DFT results

Crystal  Theory  Remark  Maximum zone-center phonon frequency (no LO-TO splitting) [cm^-1]  measured
NaCl-type strontium sulfide  DFT-PBEsol  without LO-TO splitting  185  zone-centre TO phonon = 185 cm⁻¹